First-principles data

| Formula | System | Theory | Minimum Cl-Rh distance [Å] | net Bader charge of the Cl solute atom [e] | Dilation normal to the GB plane relative to the clean GB [Å] |
|---|---|---|---|---|---|
| Cl at the Σ5(001) twist GB in fcc Rh | substituting for Rh, 2.77 solute atoms per nm² | r2SCAN | 2.26 | -0.40 | 0.07 |